| Crystal | System | Functional | Remark | ¹⁷O quadrupolar coupling constant C_Q [MHz] | EFG asymmetry parameter η |
|---|---|---|---|---|---|
| reduced-density amorphous InGaZnO₄ (ρ = 4.75 g cm⁻³) | O atom (bonded to 1 In and 2 Ga; 3.62 Å from the defect) at an O vacancy (charge 0; the missing O was bonded to 3 In; nearest metals In at 1.7 Å, In at 1.9 Å, In at 2.0 Å, Zn at 3.1 Å and Zn at 3.4 Å) | r2SCAN meta-GGA | such values missed their lab check; a learned potential made the glass | 5.52 | 0.28 |